{"compound": "NaTiO(PO4)", "space_group": "Pna21", "method": "r2SCAN", "occupation n_3d per Ti atom": 1.9, "centre of gravity of the occupied Ti 3d states with respect to the top of the valence band [eV]": -2.95, "occupation n_3p per P atom": 1.0, "centre of gravity of the occupied P 3p states with respect to the top of the valence band [eV]": -4.95, "occupation n_2p per O atom": 5.0, "centre of gravity of the occupied O 2p states with respect to the top of the valence band [eV]": -2.41}
{"compound": "RbAgCmTe3", "space_group": "Cmcm, No. 63", "method": "r2SCAN+rVV10", "occupation n_4p per Rb atom": 6.0, "occupied Rb 4p band center relative to the Fermi level [eV]": -10.85, "occupation n_4d per Ag atom": 9.8, "occupied Ag 4d band center relative to the Fermi level [eV]": -3.99, "Cm 6d PDOS per atom integrated over occupied states": 2.1, "Cm 5f PDOS per atom integrated over occupied states": 7.1}
{"compound": "AlGeHo", "space_group": "Cmcm, No. 63", "method": "r2SCAN", "occupation n_5d per Ho atom": 2.3, "occupied Ho 5d band center relative to the Fermi level [eV]": -2.49, "occupation n_3p per Al atom": 2.0, "occupied Al 3p band center relative to the Fermi level [eV]": -4.00, "occupation n_4s per Ge atom": 1.3, "occupied Ge 4s band center relative to the Fermi level [eV]": -8.82}
{"compound": "C9H8N2S5", "space_group": "P-1, No. 2", "method": "r2SCAN+rVV10", "occupation n_3p per S atom": 3.9, "centre of gravity of the occupied S 3p states with respect to the top of the valence band [eV]": -2.99}